First-principles data

YCuS2 [P2/m] by r²SCAN → a 6.159 Å, length of lattice vector b 3.905 Å, c-axis lattice parameter 6.793 Å, calculated density 4.402 g/cm³, average nearest-neighbour interatomic distance 2.423 Å, β (conventional cell) 90.41 degrees